Simulation summary

[r2SCAN ΔSCF] CuAu-I ordered InGaAs2 in P-4m2, Hg on Ga's site, In and Ga in alternate (001) planes (the real alloy is mostly random), charge -1, atom: In with 4 As at 2.59 to 2.64 Å, 4.2 Å from the defect (remark: such values missed their lab check, which had only other elements; one k-point can split like atoms by about 0.3 eV): ΔEB(In 3d) relative to the perfect crystal = -0.26 eV, In 3d initial-state CLS vs. defect-free bulk = -0.26 eV, screening contribution to the In 3d binding-energy shift with respect to the pristine crystal = 0.00 eV
[r2SCAN on HSE06 geometries] 4H-SiC in P63mc, pair made of a B-for-C substitution and a Sc-for-Si substitution, 4H polytype, charge -1, spin 1/2, on the hexagonal site of C and the quasi-cubic site of Si, about Cs symmetry, nucleus: Si with 3 C at 1.88 to 1.89 Å and 1 B at 1.91 Å, 1.91 Å from the atom with the most spin (remark: the isotropic part lacks core polarization): ²⁹Si isotropic hyperfine coupling constant = 30.1 MHz, axial spin-dipolar term b of the ²⁹Si A-tensor (A∥ = a_iso + 2b) = -2.50 MHz
[LC-ωPBE + transition-state theory with a kT/h prefactor] near-interface Si dangling bond with one Ge and two Si back-bonds at SiO2-covered Si0.75Ge0.25(110) strained to Si, 0.8 Å into the Si0.75Ge0.25 from interface 2, total charge 0, reaction: Si• + HF → Si-F + H (remark: one path at one site in one model; the released atom ends up bonded, not free; not checked against measurements): lg(kf/s⁻¹), ZPE-corrected, at 125 °C = -4.9, lg(kf/s⁻¹), ZPE-corrected, at 400 °C = 2.6, log10(k_rev/s⁻¹) with zero-point energy correction at 125 °C = -4.6, log10(k_rev/s⁻¹) with zero-point energy correction at 400 °C = 2.8
[r2SCAN-D4/SMD//B3LYP-D4 with no outer waters] aqueous conversion of [Ti(NO3)(H2O)5]²⁺ (pentagonal bipyramidal, doublet, ligand bound by 2 O) to [Ti(NO3)(H2O)7]²⁺ (square antiprismatic, doublet, ligand bound by 1 O), balanced by liquid water; ligand, in any protonation state: nitrate (remark: not checked against measurements): ΔG° at 25 °C = 43.7 kJ mol⁻¹
[HSE06-D3(BJ)//r2SCAN+rVV10] surface-fluorinated wurtzite ZnO(10-10), θ(F) = 11.9 nm⁻², ligand transfer F* + Al(CH3)2(OCH3) → OCH3* + AlF(CH3)2, which hands OCH3 to a top Zn atom (originally bonded to 4 F and 1 O), periodic surface cell, 1.34 nm² in area (remark: not checked against measurements; the surface is metastable, as it has a lower form): initial-state adsorption energy E_ads (negative values indicate binding) = -2.33 eV
[HSE06 on r2SCAN geometries] amorphous gallium-zinc oxide (1:2 Ga:Zn), O atom (bonded to 1 Ga and 2 Zn; 2.64 Å from the defect) at an O vacancy holding one H (charge +1; as H on metal; the missing O was bonded to 1 Ga and 2 Zn; nearest metals Ga at 1.7 Å, Zn at 2.0 Å, Zn at 2.1 Å, Ga at 3.0 Å and Zn at 3.4 Å) (remark: such values missed their lab check; a learned potential made the glass; the sign means little, as η is near 1): nuclear quadrupole coupling constant C_Q of ¹⁷O = 3.91 MHz
[rev-vdW-DF2] Cu(P(CH3)3)Cp adsorbed on Al/Cu-terminated θ-CuAl2(101) (remark: a bond is so stretched that an adsorbate may be little more than its pieces; some starts fell apart, so it may be short-lived): ΔZPVE on adsorption = -0.01 eV, q_Bader(ads) = -0.62 e, adsorption-induced work function shift Δφ for a surface area of 1.88 nm² per adsorbate = -0.83 eV, largest harmonic frequency of the adsorbed species = 3129 1/cm
[r2SCAN + one-dimensional multiphonon theory with HSE06 coupling] β-Si3N4 in P63/m, pair made of a Si antisite on the N site and a H interstitial defect, 3-fold Si-coordinated N site, mean distance 1.74 Å, total magnetic moment 0 μB for q = +2 and 1 μB for q = +1, metastable configuration for q = +2 (remark: one charge is never the lowest (negative U); the pair isn't bound at some charges; from an extrapolated curve; other routes probably dominate; depends on where the coupling is taken; such values missed their lab check badly, and real capture can be far faster): σn (direct multiphonon, 300 K, q = +2) = 5.1e-23 cm²
[PBEsol] cubic zinc-blende Zn0.67Mg0.33O with Al substituted on 4.17% of the cation sites and 2.08% of the cation sites left vacant for charge compensation, 0 GPa, Zn29Mg16Al2O48 quasirandom supercell, single configuration (remark: not checked against measurements): a-axis length = 4.546 angstrom
[HSE06 on r2SCAN geometries] amorphous In-Ga-Zn oxide (In:Ga:Zn = 10:1:1), In atom (neighbours O at 2.07, 2.09, 2.13, 2.16 and 2.17 Å; nearest metal Zn at 3.21 Å; 2.67 Å from the defect) at interstitial H (charge +1; as a hydroxyl; nearest metals In at 2.7 Å, In at 2.7 Å, In at 2.9 Å, Zn at 3.1 Å and In at 3.1 Å) (remark: such values missed their lab check, which had only other elements; a learned potential made the glass; the sign means little, as η is near 1): QCC C_Q for In-115 = -62 MHz, quadrupolar asymmetry parameter ηQ = 0.95
[r2SCAN] amorphous indium gallium zinc oxide with an atomic ratio of In:Ga:Zn = 3:2:1, O atom (bonded to 2 In and 1 Zn; to 1 In, 1 Ga and 1 Zn without the defect; 2.72 Å from the defect) at an O vacancy holding two H (charge 0; as two H on metals; the missing O was bonded to 2 In and 2 Ga; nearest metals Ga at 1.6 Å, Ga at 1.9 Å, In at 2.9 Å, In at 3.4 Å and In at 3.5 Å) (remark: not checked against measurements; a learned potential made the glass; includes a lasting rearrangement of the glass; with the core hole its sign may differ): initial-state ΔBE(O 1s) vs. the O mean in the defect-free film = -0.39 eV, defect-induced initial-state shift in the O 1s binding energy of the same atom = -0.19 eV
[RPBE//rev-vdW-DF2] Mo(NH3)P(PF3)3* on the Mo/N-terminated β-Mo2N(001) surface (remark: the same calculation in rev-vdW-DF2 missed its lab check; some starts fell apart, so it may be short-lived): ΔE_form, energy zero set by solid Mo and HF, PH3, NH3 and H2 gases = -6.02 eV
[HSE06] (V_O + 2F) defect near the interface of HfO2 with the GaN(0001) substrate, a-HfO2/GaN(0001) Ga-face, interface 1, 0.8 Å into the a-HfO2 (remark: one site in one model; includes a wider rearrangement of the stack; not checked against measurements): Eb relative to 2 free F atoms (positive if bound), at fixed charge q = 0 = 10.52 eV, binding energy vs. 2 free F atoms (bound if > 0), Fermi energy at the conduction-band minimum of GaN = 10.52 eV
[r2SCAN ΔSCF on HSE06 geometries] SiO2 on the polar faces of Al0.25Ga0.75N, O atom (bonded to 1 Si at 1.63 Å and 2 Ga at 1.93 to 2.06 Å; 1.8 Å from the defect's centre; 0.6 Å into the amorphous SiO2 from the interface at the metal face (0001) of Al0.25Ga0.75N) at a Ga dangling bond (backed by three N) with added F (charge 0; at the interface at the metal face (0001) of Al0.25Ga0.75N) in a stack (remark: atoms' shifts narrowly missed their lab check; one small model of the interface; the passivant doesn't stay bonded at the defect; the defect has rebonded away from its first site): O 1s XPS peak shift toward higher binding energy from the average position inside the amorphous SiO2 before the defect is introduced = -0.79 eV
[r2SCAN] TiN in Fm-3m, ordered alloy with B on 1 of 8 N sites, neutral Ti8N7B cell of symmetry Fm-3m, in tension along [100], other stresses relaxed: lateral strain ε_lat parallel to [010] at 1% axial extension = -0.2 %, lateral strain ε_lat parallel to [010] at 2.5% axial extension = -0.4 %, lateral strain ε_lat parallel to [010] at 5% axial extension = -0.8 %, lateral strain ε_lat parallel to [010] at 7.5% axial extension = -1.2 %, lateral strain ε_lat parallel to [010] at 10% axial extension = -1.5 %, lateral strain ε_lat parallel to [010] at 12.5% axial extension = -1.8 %
[PBEsol on r2SCAN+rVV10 geometries] Pca2_1 Hf0.5Zr0.5O2(001) ferroelectric capacitor with Si-terminated CoSi2(001) electrodes under short-circuit boundary conditions, 8 cation planes thick, ordered alloy, fluorite-type CoSi2 strained to fit the film, abrupt single-domain model, polarization counted from cubic fluorite, with 1 O removed for each outermost cation at its top interface (remark: not checked against measurements; the electrode is strained by up to 5.1%; electrons in the film probably pin an interface's barrier): up-minus-down polarization difference in n-type SBH, averaged over both electrodes = -0.59 eV